Relaxed structures from a DFT study of interstitial H near the interface of Si3N4 on GaN(1-100)

They can include metastable forms and reference structures, such as a clean host or a free molecule. Learned potentials proposed many of the starting structures, and made any amorphous part.

A periodic cell (Ga80H19N150Si50, charge -1), relaxed in HSE06:
299
Lattice="12.7344 0 0 0 10.3688 0 -0.7444 -0.0573 24.4299" pbc="T T T"
Ga 11.148 2.48 0.434
Ga 4.672 2.421 0.456
Ga 7.84 2.598 0.452
N 4.566 4.475 0.533
Ga 1.319 2.541 0.595
N 1.434 9.601 0.616
N 1.295 4.631 0.7
N 7.699 4.616 0.703
N 10.857 9.68 0.671
N 10.826 4.532 0.784
N 4.736 9.698 0.848
Ga 1.281 7.684 0.907
Ga 10.837 7.729 0.931
Ga 4.556 7.756 0.921
Ga 7.721 7.728 0.957
N 7.786 9.669 0.972
N 9.418 1.98 1.5
Ga 3.019 0 1.623
N 3.07 1.952 1.573
N 6.271 1.998 1.568
Ga 2.952 5.137 1.569
Ga 12.548 10.302 1.553
Ga 9.389 0.048 1.704
N 12.578 1.834 1.71
Ga 6.111 5.134 1.679
Ga 9.285 5.16 1.744
Ga 12.441 5.161 1.703
Ga 6.23 0.063 1.779
N 2.924 7.092 1.751
N 6.107 7.073 1.833
N 9.277 7.097 1.885
N 12.42 7.12 1.859
Ga 3.021 2.559 3.419
Ga 6.195 2.576 3.44
Ga 9.373 2.561 3.405
N 2.978 4.517 3.441
Ga 12.541 2.526 3.485
N 6.137 4.518 3.509
N 12.503 4.491 3.528
N 2.983 9.708 3.467
N 9.37 9.732 3.539
N 12.535 9.693 3.462
N 9.313 4.502 3.553
Ga 2.945 7.743 3.56
Ga 6.137 7.758 3.612
Ga 9.319 7.769 3.645
Ga 12.486 7.751 3.634
N 6.177 9.722 3.579
Ga 4.56 -0.011 4.427
N 1.43 1.933 4.41
N 4.601 1.94 4.4
N 7.781 1.944 4.396
N 10.937 1.93 4.423
Ga 1.383 5.137 4.405
Ga 4.541 5.158 4.421
Ga 1.387 10.351 4.386
Ga 10.97 10.352 4.426
Ga 7.778 -0.003 4.454
Ga 10.917 5.139 4.462
Ga 7.727 5.158 4.456
N 1.369 7.095 4.489
N 4.531 7.114 4.492
N 7.719 7.112 4.529
N 10.902 7.096 4.541
Ga 1.406 2.561 6.25
Ga 4.583 2.573 6.248
N 1.389 9.701 6.24
Ga 7.764 2.57 6.252
Ga 10.94 2.556 6.267
N 1.393 4.514 6.266
N 4.562 4.526 6.27
N 7.733 4.519 6.292
N 10.921 4.506 6.306
Ga 1.376 7.742 6.303
Ga 10.915 7.74 6.345
Ga 4.55 7.757 6.311
Ga 7.73 7.754 6.336
N 4.556 9.714 6.264
N 7.764 9.711 6.277
N 10.959 9.699 6.273
Ga 6.16 -0.009 7.155
N -0.186 1.919 7.198
N 2.995 1.936 7.197
N 6.169 1.946 7.202
N 9.35 1.926 7.203
Ga -0.204 5.135 7.196
Ga 9.321 5.144 7.224
Ga 2.977 5.157 7.203
Ga 6.147 5.162 7.216
N -0.214 7.092 7.223
N 2.964 7.111 7.226
N 6.135 7.118 7.244
Ga -0.184 10.333 7.188
Ga 2.964 10.349 7.175
Ga 9.361 10.34 7.172
N 9.313 7.098 7.25
Ga 2.997 2.584 9.036
Ga 9.353 2.553 9.05
N -0.199 4.487 9.037
Ga -0.231 7.724 9.043
Ga 2.964 7.756 9.045
N -0.171 9.681 9.029
N 2.973 9.712 9.012
N 6.162 9.727 8.972
N 9.353 9.681 8.986
Ga -0.18 2.534 9.051
Ga 6.174 2.593 9.057
N 2.996 4.533 9.055
N 6.155 4.537 9.06
N 9.303 4.502 9.068
Ga 9.294 7.726 9.077
Ga 6.142 7.77 9.071
Ga 4.579 0.033 9.868
Ga 7.765 -0.018 9.87
Ga 10.921 5.093 9.948
N 10.901 7.047 9.941
N 1.363 7.093 9.948
Ga 10.945 10.288 9.908
N 1.431 1.908 9.995
N 7.769 1.946 9.998
N 10.957 1.875 9.972
N 4.569 1.992 10.011
Ga 1.389 5.131 9.961
Ga 4.588 5.175 10.014
Ga 7.718 5.155 10.041
N 4.545 7.128 9.984
N 7.702 7.107 10.039
Ga 1.409 10.321 9.99
N 7.768 9.683 11.638
N 4.627 9.778 11.641
N 10.957 9.583 11.69
Ga 1.471 2.521 11.837
Ga 10.985 2.455 11.827
N 10.911 4.397 11.753
N 1.417 4.466 11.786
Ga 10.843 7.64 11.763
Ga 1.308 7.732 11.753
Ga 4.498 7.822 11.783
Ga 7.807 2.593 11.858
Ga 4.578 2.669 11.873
N 7.667 4.546 11.906
N 4.621 4.616 11.882
Ga 7.662 7.76 11.895
N 1.445 9.689 11.854
Ga 6.236 0.043 12.545
N -0.291 6.957 12.632
Ga 9.369 10.142 12.62
N 6.185 1.965 12.651
Ga -0.224 4.957 12.708
N 2.867 7.096 12.702
Ga -0.217 10.243 12.746
N 9.392 1.732 12.787
N -0.085 1.848 12.75
Ga 9.342 4.955 12.787
Ga 2.955 5.162 12.763
N 9.28 6.937 12.765
Ga 3.149 10.33 12.764
N 6.012 7.368 12.934
N 3.045 1.925 12.98
Ga 6.13 5.298 13.044
H 6.177 2.141 13.655
N 3.857 9.159 14.133
H 11.985 9.873 14.14
Si 2.685 7.975 14.226
N 8.973 9.19 14.202
N -0.297 4.039 14.348
Si -0.285 7.412 14.299
N 9.307 3.876 14.366
N 3.181 4.342 14.413
Si 9.287 7.535 14.444
Si 5.468 8.547 14.353
N 6.384 9.963 14.369
Si 9.592 2.187 14.507
Si -0.093 2.379 14.458
N 1.072 8.439 14.609
Si 2.919 2.66 14.653
N 6.025 4.995 14.991
N 10.892 7.502 14.96
N 11.178 1.772 15.114
Si 7.891 10.034 15.184
N 1.41 2.14 15.395
N 0.301 6.279 15.419
Si 4.484 4.419 15.528
N 8.427 6.314 15.487
H 11.183 0.862 15.555
N 8.598 1.221 15.621
N 2.891 7.145 15.687
N 4.274 2.653 15.811
Si -0.351 4.817 15.85
N 5.584 7.572 15.752
Si 9.186 4.675 15.852
H 10.949 7.272 15.944
Si 6.765 6.301 16.037
Si 1.288 7.439 16.091
H 7.334 3.508 16.453
N 10.784 4.852 16.5
N 7.707 9.036 16.541
Si 4.206 7.113 16.696
H 6.733 8.788 16.675
N 2.231 0.106 16.904
N 8.262 3.547 16.87
N 4.271 5.37 16.984
Si 1.62 1.751 17.146
H 1.582 4.853 17.122
N 0.643 4.486 17.234
Si 8.665 1.873 17.293
Si 4.42 2.24 17.479
N 0.8 8.014 17.56
H 9.912 9.769 17.592
N 6.605 6.255 17.895
Si 1.043 9.712 17.858
N 12.051 9.939 17.926
N 4.783 0.601 18.03
Si 8.534 9.461 17.951
N 2.846 2.519 18.142
Si 10.866 5.338 18.112
N 3.849 8.095 18.079
Si 3.432 9.84 18.107
N 5.627 3.288 18.232
N 7.741 0.663 18.29
N 0.242 1.988 18.272
N 10.112 2.106 18.268
Si 5.371 5.084 18.256
N 10.903 7.033 18.292
Si 12.084 8.206 18.458
Si 11.508 1.032 18.71
Si 0.369 3.69 18.734
H 2.337 6.19 18.839
N 9.335 5.124 18.947
Si 6.214 0.279 19.023
N 8.459 8.067 18.957
N 11.574 4.223 19.225
N 2.092 9.835 19.239
Si 6.856 7.508 19.274
Si 9.969 3.514 19.401
Si 9.535 6.826 19.38
Si 3.419 6.989 19.41
N 6.043 9.008 19.39
N 4.755 5.837 19.71
Si 5.807 2.768 19.903
Si 2.756 2.885 19.868
N 1.574 4.175 19.909
H 7.512 4.353 19.897
N -0.141 8.349 20.062
H 5.358 8.938 20.137
N 11.036 0.414 20.333
N 6.031 1.173 20.503
N 4.32 3.254 20.49
Si 1.481 8.912 20.519
N 6.958 3.844 20.587
N 2.818 7.812 20.809
N 9.442 2.825 20.906
N 2.122 1.82 21.02
H 12.023 3.4 21.033
N 9.95 6.853 20.999
N 6.858 7.221 20.994
Si 4.774 4.78 21.119
H 10.639 6.131 21.234
Si 11.862 9.474 21.157
H 6.91 6.259 21.286
H 2.822 1.242 21.466
Si 10.596 1.67 21.522
N -0.65 2.491 21.467
Si 1.737 4.965 21.477
N 0.681 9.747 21.807
Si 8.031 3.229 21.879
N 3.341 5.163 21.893
Si 0.919 2.305 22.141
Si 5.889 1.014 22.301
N 1.172 6.383 22.367
Si 9.756 7.8 22.37
Si 6.925 8.258 22.438
H 11.515 3.975 22.493
Si 2.617 7.448 22.506
N 10.964 9.009 22.507
N 1.144 3.913 22.647
N 8.497 9.005 22.617
N 5.581 4.851 22.681
N 5.737 9.589 22.665
N 11.422 4.942 22.8
N 7.109 2.113 22.901
N 8.45 4.595 22.865
N 10.054 1.252 23.102
N 2.688 9.173 23.096
N 4.426 1.256 23.294
Si 0.303 5.21 23.426
Si 4.076 5.288 23.435
Si 9.82 9.985 23.351
Si 1.214 10.066 23.378
N 1.049 1.367 23.545
Si 6.997 5.33 23.526
Si 4.181 9.924 23.525
Si 9.944 5.176 23.605
N 6.872 7.027 23.645
N 9.84 6.833 23.739
N 3.747 6.921 23.671
H 11.728 2.895 23.999
H -0.011 6.864 24.061
H 6.977 9.864 24.417

A periodic cell (Ga160H37N300Si100, charge +1), relaxed in HSE06:
597
Lattice="12.7344 10.3688 0 -12.7344 10.3688 0 -0.7444 -0.0573 24.4299" pbc="T T T"
Ga -1.801 2.435 0.53
N 4.552 4.47 0.513
Ga -8.03 12.769 0.471
Ga -1.793 12.81 0.527
Ga 4.686 12.797 0.454
Ga -4.941 12.962 0.453
Ga 7.784 12.963 0.452
N 4.561 14.841 0.528
N -11.308 9.61 0.621
N 1.424 9.603 0.608
Ga 1.449 2.496 0.696
N -1.895 4.455 0.738
N -5.039 4.609 0.696
N 1.309 4.571 0.682
N -1.889 9.69 0.689
N 10.844 9.692 0.69
Ga 1.465 12.901 0.659
N 1.295 14.948 0.698
N -5.04 14.979 0.697
N -1.904 14.828 0.75
Ga -8.179 7.749 0.936
Ga -1.9 7.727 0.926
Ga 1.281 7.701 0.945
Ga 4.563 7.755 0.926
N -7.999 9.692 0.855
N 4.737 9.692 0.852
Ga -1.898 18.093 0.931
Ga 1.281 18.052 0.915
Ga -5.018 7.711 0.963
Ga 7.719 7.714 0.964
N -4.963 9.649 0.979
N 7.769 9.652 0.979
Ga -0.198 10.34 1.521
Ga 12.535 10.324 1.53
N -3.393 12.318 1.542
N 9.337 12.318 1.542
N -0.201 1.913 1.564
Ga 2.961 5.135 1.593
Ga -9.699 10.33 1.647
Ga 3.035 10.345 1.638
N -9.638 12.296 1.603
N -0.19 12.29 1.554
N 3.094 12.301 1.595
N -6.471 12.356 1.585
N 6.254 12.36 1.578
Ga 2.955 15.505 1.58
Ga -3.452 5.135 1.735
Ga -0.291 5.136 1.699
Ga 6.115 5.127 1.692
N 2.919 7.085 1.742
Ga -3.378 10.38 1.736
Ga 9.354 10.379 1.738
Ga -3.45 15.506 1.742
Ga -0.29 15.514 1.696
Ga 6.108 15.497 1.687
N -6.627 7.064 1.839
N -0.314 7.098 1.843
N 6.102 7.062 1.834
Ga -6.509 10.415 1.798
Ga 6.224 10.425 1.796
N -0.318 17.473 1.849
N 2.916 17.457 1.756
N -3.445 7.073 1.874
N -3.45 17.445 1.878
Ga -0.215 2.536 3.448
N 2.973 4.511 3.442
N -0.206 9.716 3.417
Ga -3.393 12.924 3.447
Ga -0.212 12.911 3.437
Ga 3.023 12.93 3.447
Ga 9.338 12.923 3.447
N 2.972 14.883 3.441
N -0.208 20.086 3.426
Ga 3.025 2.555 3.456
N -3.424 4.495 3.542
N -0.239 4.489 3.51
N -9.756 9.698 3.477
N 2.978 9.698 3.467
Ga -6.549 12.937 3.464
Ga 6.182 12.941 3.457
N -6.605 14.877 3.51
N -3.427 14.864 3.547
N -0.242 14.862 3.512
N 6.13 14.879 3.509
Ga -6.603 7.748 3.623
Ga -3.421 7.75 3.646
Ga 2.943 7.737 3.572
Ga -0.256 7.759 3.623
Ga 6.131 7.751 3.621
Ga 9.313 7.75 3.65
N -6.566 9.713 3.588
N -3.376 9.713 3.551
N 6.167 9.713 3.585
N 9.356 9.714 3.552
Ga -0.255 18.125 3.624
Ga 2.94 18.101 3.575
N -1.8 1.925 4.394
N 1.4 1.931 4.37
Ga 1.373 5.139 4.41
Ga 4.54 5.153 4.436
Ga -11.357 10.344 4.387
Ga -8.179 10.346 4.447
Ga -1.771 10.346 4.424
Ga 1.378 10.348 4.381
Ga 4.554 10.35 4.442
Ga 10.961 10.344 4.428
N -8.14 12.299 4.412
N -4.97 12.3 4.413
N -1.796 12.294 4.391
N 1.401 12.3 4.367
N 4.592 12.3 4.408
N 7.761 12.301 4.41
Ga 1.372 15.507 4.407
Ga 4.537 15.522 4.433
Ga -1.824 5.14 4.463
Ga -5.015 5.152 4.462
N -8.208 7.107 4.496
N -5.018 7.103 4.527
N -1.829 7.096 4.529
N 1.356 7.098 4.476
N 4.525 7.106 4.491
N 7.712 7.103 4.527
Ga -4.968 10.351 4.474
Ga 7.763 10.352 4.473
Ga -5.014 15.521 4.466
Ga -1.823 15.509 4.464
N -1.832 17.466 4.534
N 1.354 17.466 4.483
Ga 1.387 2.557 6.241
N -11.359 9.7 6.23
N 1.377 9.7 6.224
Ga 1.388 12.927 6.237
Ga -1.8 2.551 6.263
N -5.009 4.512 6.29
N -1.82 4.502 6.294
N 1.382 4.51 6.254
N 4.553 4.52 6.272
Ga -5.011 7.746 6.344
Ga -1.826 7.737 6.345
Ga 1.365 7.74 6.303
Ga 7.722 7.747 6.344
Ga -8.192 7.75 6.322
Ga 4.542 7.751 6.32
N -8.189 9.707 6.271
N -4.98 9.702 6.285
N -1.78 9.696 6.26
N 4.545 9.707 6.267
N 7.753 9.702 6.284
N 10.952 9.696 6.264
Ga -8.16 12.937 6.267
Ga -4.982 12.933 6.273
Ga -1.798 12.921 6.26
Ga 4.573 12.938 6.263
Ga 7.75 12.933 6.271
N -5.01 14.881 6.292
N -1.821 14.87 6.296
N 1.382 14.879 6.254
N 4.553 14.889 6.271
Ga -1.827 18.105 6.348
Ga 1.364 18.108 6.307
N -0.196 1.916 7.187
Ga -3.421 5.139 7.226
Ga -0.214 5.133 7.197
Ga 2.966 5.152 7.207
N -6.606 7.112 7.244
N -3.425 7.093 7.245
N -0.222 7.089 7.217
N 2.951 7.107 7.22
N 6.127 7.112 7.244
Ga -12.928 10.33 7.191
Ga -9.783 10.345 7.18
Ga -3.378 10.335 7.174
Ga -0.192 10.331 7.188
Ga 2.951 10.346 7.177
Ga 9.354 10.335 7.176
Ga -6.584 10.352 7.168
Ga 6.149 10.353 7.166
N -9.759 12.301 7.185
N -6.576 12.308 7.209
N -3.386 12.29 7.194
N -0.195 12.285 7.186
N 2.975 12.301 7.184
N 6.157 12.308 7.207
N 9.346 12.29 7.194
Ga -6.595 15.526 7.226
Ga -3.42 15.508 7.228
Ga -0.214 15.501 7.198
Ga 2.966 15.521 7.206
Ga 6.139 15.526 7.223
N -3.427 17.462 7.247
N -0.224 17.458 7.221
N 2.951 17.476 7.223
N -0.209 4.484 9.031
Ga -0.241 7.722 9.044
Ga -9.782 7.752 9.048
Ga 2.953 7.753 9.046
N -9.774 9.709 9.011
N -6.583 9.723 8.976
N -3.388 9.678 8.983
N -0.181 9.679 9.023
N 2.96 9.709 9.008
N 6.151 9.722 8.975
N 9.345 9.678 8.984
Ga -9.752 12.949 9.036
Ga -0.19 12.901 9.05
Ga 2.982 12.95 9.034
N -0.209 14.853 9.033
Ga -0.242 18.09 9.046
N -0.182 20.048 9.026
Ga -3.389 2.549 9.051
Ga -0.191 2.532 9.051
N -3.44 4.498 9.063
N 2.984 4.53 9.051
Ga -3.447 7.723 9.078
Ga -6.602 7.766 9.077
Ga 6.132 7.766 9.077
Ga -3.387 12.918 9.051
Ga -6.571 12.958 9.068
Ga 6.163 12.959 9.066
N -6.589 14.902 9.062
N -3.44 14.867 9.066
N 2.984 14.899 9.051
N 6.145 14.902 9.06
Ga -3.448 18.091 9.08
Ga -1.823 5.092 9.949
N -1.841 7.046 9.939
N 1.353 7.091 9.947
Ga -4.977 10.348 9.872
Ga -1.798 10.287 9.908
Ga 7.756 10.348 9.873
Ga 10.936 10.286 9.911
Ga -8.167 10.398 9.871
Ga 4.566 10.399 9.871
N -1.843 17.414 9.942
N 1.352 17.46 9.949
N -1.786 1.874 9.969
N 1.419 1.906 9.993
Ga 1.378 5.13 9.962
Ga -5.025 5.153 10.043
Ga 4.576 5.173 10.016
N -8.2 7.126 9.983
N -5.039 7.104 10.037
N 4.534 7.126 9.983
N 7.694 7.104 10.039
Ga -11.337 10.319 9.993
Ga 1.398 10.32 9.992
N -1.785 12.243 9.969
N -4.972 12.312 9.996
N 1.419 12.275 9.992
N 7.761 12.312 9.995
N -8.18 12.358 10.008
N 4.554 12.358 10.007
Ga -5.025 15.521 10.045
Ga -1.822 15.461 9.951
Ga 1.378 15.499 9.963
Ga 4.576 15.542 10.015
N -4.975 9.683 11.637
N 7.759 9.682 11.639
N -8.12 9.778 11.643
N 4.614 9.777 11.642
N -1.786 9.585 11.688
N 10.948 9.584 11.691
Ga -1.76 2.457 11.826
Ga 1.459 2.523 11.837
N -1.833 4.399 11.753
N 1.406 4.467 11.785
Ga -1.901 7.643 11.762
Ga 1.297 7.734 11.752
Ga -8.249 7.821 11.785
Ga 4.486 7.821 11.785
Ga -1.759 12.825 11.827
Ga 1.459 12.891 11.837
N -1.833 14.767 11.755
N 1.405 14.835 11.786
Ga -1.901 18.01 11.766
Ga 1.296 18.102 11.754
N -5.077 4.546 11.905
N 4.609 4.616 11.883
Ga -5.082 7.761 11.895
Ga 7.652 7.76 11.897
N -11.301 9.691 11.856
N 1.434 9.691 11.854
Ga -8.168 13.038 11.873
Ga -4.936 12.962 11.859
Ga 4.566 13.038 11.873
Ga 7.797 12.962 11.858
N -5.076 14.915 11.908
N 4.609 14.985 11.882
Ga -6.508 10.413 12.542
Ga 6.226 10.413 12.543
N -0.3 6.962 12.634
Ga -3.375 10.145 12.618
Ga 9.359 10.144 12.62
N -6.561 12.334 12.646
N 6.173 12.334 12.646
N -0.301 17.329 12.638
Ga -0.236 4.962 12.706
N 2.855 7.099 12.706
Ga -12.963 10.245 12.748
Ga -0.228 10.245 12.746
Ga -0.235 15.329 12.71
N 2.854 17.468 12.705
N -0.096 1.852 12.752
Ga -3.403 4.959 12.786
Ga 2.944 5.165 12.762
N -3.464 6.941 12.764
Ga -9.597 10.332 12.766
Ga 3.138 10.332 12.766
N -3.352 12.105 12.789
N 9.382 12.104 12.787
N -0.096 12.22 12.754
Ga -3.402 15.326 12.789
Ga 2.944 15.534 12.762
N -3.466 17.309 12.768
N -6.733 7.37 12.934
N 6.001 7.369 12.937
Ga -6.615 5.299 13.04
Ga 6.12 5.299 13.043
N -9.701 12.297 12.982
N 3.034 12.296 12.982
H -6.568 12.508 13.651
H 6.166 12.51 13.65
N -8.89 9.164 14.138
N 3.846 9.162 14.138
H -0.767 9.869 14.137
H -0.765 20.246 14.141
Si -10.063 7.98 14.228
Si 2.674 7.98 14.229
N -3.77 9.198 14.203
N 8.965 9.197 14.205
Si -0.297 7.424 14.299
Si -0.298 17.789 14.304
N -3.434 3.883 14.369
N -0.311 4.048 14.351
N 3.17 4.35 14.416
Si -3.457 7.542 14.44
Si -7.278 8.553 14.351
Si 5.458 8.551 14.352
N -6.361 9.968 14.368
N 6.373 9.967 14.37
N -3.434 14.251 14.373
N -0.309 14.415 14.354
N 3.169 14.717 14.414
Si -3.458 17.91 14.444
Si -3.153 2.193 14.505
Si -0.108 2.387 14.456
Si -3.152 12.562 14.507
Si -0.105 12.754 14.459
N 1.061 8.449 14.615
Si -9.825 13.037 14.648
N 1.058 18.818 14.617
Si 2.909 13.035 14.65
N -1.854 7.507 14.96
N -6.719 15.37 14.996
N 6.015 15.369 14.992
N -1.855 17.876 14.965
N -1.568 1.779 15.12
N -1.567 12.146 15.12
Si -4.855 10.041 15.181
Si 7.879 10.04 15.182
N 1.398 2.154 15.396
N 0.285 6.294 15.427
N 1.4 12.517 15.398
N 0.284 16.662 15.434
H -1.563 0.853 15.528
Si 4.474 4.428 15.529
N -4.315 6.32 15.488
H -1.562 11.224 15.536
Si 4.473 14.796 15.526
N -4.316 16.689 15.495
N -4.149 11.597 15.624
N 8.584 11.599 15.622
N 2.877 7.154 15.696
N 2.876 17.521 15.693
Si -0.369 4.831 15.846
N -7.159 7.58 15.754
N 5.577 7.58 15.758
N -8.471 13.029 15.812
N 4.264 13.029 15.812
Si -3.56 4.684 15.851
H -1.797 7.275 15.943
Si -3.558 15.052 15.856
Si -0.365 15.196 15.853
H -1.798 17.64 15.947
Si -5.978 6.307 16.029
Si 6.757 6.308 16.035
Si 1.274 7.453 16.095
Si 1.275 17.821 16.098
N -1.963 4.855 16.515
N -5.038 9.043 16.541
N 7.696 9.047 16.545
H -5.411 13.891 16.464
H 7.318 13.899 16.473
N -1.962 15.225 16.517
Si -8.539 7.122 16.691
Si 4.198 7.12 16.694
H -6.01 8.782 16.669
H 6.723 8.79 16.675
N -4.483 3.561 16.881
N -10.514 10.489 16.907
N 2.221 10.483 16.911
N -4.483 13.927 16.883
N 4.263 5.378 16.992
N 4.261 15.748 16.987
Si 1.611 1.763 17.132
H 1.574 4.872 17.113
Si 1.611 12.13 17.14
H 1.57 15.24 17.125
N 0.634 4.51 17.233
N 0.633 14.871 17.239
Si -4.086 12.25 17.289
Si 8.644 12.252 17.284
Si -8.321 12.619 17.473
Si 4.411 12.619 17.475
N 0.789 8.026 17.573
H -2.832 9.781 17.599
H 9.904 9.789 17.594
N 0.795 18.4 17.576
N -6.128 6.261 17.893
N 6.599 6.268 17.909
Si -4.212 9.469 17.947
Si 8.526 9.475 17.948
Si -11.701 9.729 17.864
Si 1.032 9.724 17.864
N -0.695 9.949 17.951
N -7.964 10.984 18.04
N 4.772 10.979 18.035
N -0.695 20.32 17.951
Si -1.88 5.344 18.122
N -8.898 8.109 18.077
N 3.844 8.101 18.087
Si 3.426 9.849 18.106
Si -9.31 9.851 18.103
N -9.901 12.908 18.139
N 2.837 12.896 18.145
Si -1.871 15.709 18.126
N -7.117 13.665 18.236
N 5.611 13.667 18.24
Si 5.368 15.467 18.249
N 0.231 2.003 18.271
N -2.643 2.115 18.274
Si 5.367 5.095 18.258
N -1.835 7.036 18.311
N -5.006 11.038 18.296
N 7.731 11.045 18.297
N 0.232 12.366 18.274
N -2.642 12.48 18.28
N -1.822 17.402 18.318
Si -0.661 8.216 18.466
Si -0.652 18.584 18.476
Si -1.245 1.052 18.701
Si 0.351 3.7 18.707
Si -1.24 11.42 18.709
Si 0.362 14.067 18.726
H 2.328 6.194 18.853
H 2.332 16.564 18.861
N -3.407 5.134 18.973
N -4.285 8.078 18.96
N 8.464 8.083 18.963
Si -6.529 10.646 19.022
Si 6.204 10.658 19.021
N -3.403 15.504 18.975
N -1.17 4.216 19.241
N 2.089 9.84 19.247
N -10.647 9.861 19.245
N -1.167 14.583 19.243
Si -5.888 7.51 19.269
Si 6.861 7.524 19.271
Si -2.79 3.519 19.398
Si -3.21 6.844 19.386
Si 3.419 6.996 19.405
N -6.704 9.008 19.396
N 6.043 9.02 19.399
Si -2.782 13.887 19.406
Si -3.198 17.21 19.39
Si 3.417 17.377 19.407
N 4.74 5.836 19.724
N 4.766 16.237 19.706
Si 2.754 2.893 19.851
N 1.539 4.171 19.932
H -5.237 4.359 19.891
Si -6.938 13.132 19.895
Si 5.782 13.15 19.907
Si 2.749 13.262 19.863
N 1.559 14.544 19.92
H -5.247 14.735 19.904
N -0.157 8.362 20.079
H -7.4 8.936 20.132
H 5.361 8.947 20.147
N -0.146 18.752 20.087
N -1.686 10.833 20.366
N 11.05 10.847 20.364
Si -11.252 8.938 20.524
Si 1.469 8.918 20.513
N -6.71 11.543 20.509
N 6.01 11.556 20.507
N -8.426 13.617 20.493
N 4.302 13.652 20.506
N -5.796 14.216 20.592
N 6.947 14.221 20.586
N -9.919 7.84 20.81
N 2.794 7.798 20.815
N -3.297 2.835 20.926
H -0.67 3.327 20.894
N -3.297 13.197 20.928
H -0.675 13.722 20.947
N -2.774 6.889 21.007
N -5.858 7.234 21.001
N 6.869 7.239 20.998
N -10.629 12.186 20.991
N 2.102 12.185 21.002
N -2.764 17.257 21.011
Si 4.783 4.77 21.117
Si 4.775 15.184 21.11
H -2.068 6.18 21.21
Si -0.87 9.508 21.165
H -2.058 16.547 21.221
Si -0.866 19.889 21.168
H -5.758 6.274 21.29
H 6.948 6.278 21.289
H -9.992 11.482 21.332
Si 1.755 5.026 21.423
H 2.758 11.517 21.377
Si 1.745 15.353 21.465
Si -2.139 1.712 21.553
N -0.658 2.562 21.563
Si -2.123 12.081 21.557
N -0.648 12.914 21.558
N -12.044 9.82 21.807
N 0.689 9.757 21.813
N 3.34 5.12 21.917
Si -4.717 13.603 21.878
Si 8.011 13.609 21.873
N 3.347 15.615 21.876
Si 0.908 2.226 22.112
Si 0.946 12.697 22.149
Si -6.849 11.381 22.298
Si 5.885 11.39 22.294
N 1.178 6.371 22.387
Si -2.963 7.829 22.384
Si -5.801 8.269 22.441
Si 6.936 8.273 22.44
N 1.156 16.759 22.361
Si -2.956 18.196 22.387
H -1.144 3.902 22.471
Si 2.622 7.496 22.514
N -1.765 9.058 22.528
H -1.167 14.282 22.469
Si 2.627 17.8 22.495
N -1.76 19.431 22.527
N 8.513 9.034 22.646
N 1.219 3.883 22.67
N -4.225 9.033 22.65
N -6.996 9.592 22.673
N 5.742 9.598 22.67
N 1.218 14.289 22.665
N -7.144 15.233 22.68
N 5.576 15.224 22.683
N -1.27 4.852 22.846
N -4.286 4.605 22.853
N -5.625 12.479 22.909
N 7.115 12.48 22.906
N -4.284 14.971 22.856
N -1.28 15.222 22.865
N -10.052 9.177 23.103
N 2.689 9.199 23.104
H 2.066 3.81 23.223
N -2.605 11.69 23.195
N 10.136 11.691 23.193
N -8.311 11.624 23.303
N 4.43 11.633 23.304
Si 4.107 5.315 23.437
Si -2.906 10.021 23.385
Si 9.83 10.02 23.386
Si -11.518 10.067 23.394
Si 1.207 10.087 23.381
Si 0.331 15.566 23.431
Si 4.074 15.667 23.434
Si -5.743 5.335 23.521
Si 0.278 5.284 23.475
Si -8.554 9.919 23.531
Si 4.193 9.935 23.535
Si -5.727 15.708 23.524
N 1.025 1.391 23.568
Si -2.783 5.157 23.57
N -5.836 7.031 23.645
N 6.89 7.035 23.646
N 1.007 11.758 23.558
Si -2.78 15.528 23.581
N -2.831 6.818 23.727
N -8.987 6.93 23.685
N 3.75 6.94 23.662
N -2.85 17.191 23.733
H -0.058 6.771 24.12
H 0.009 17.19 24.083
H -5.767 9.847 24.425
H 6.967 9.851 24.425
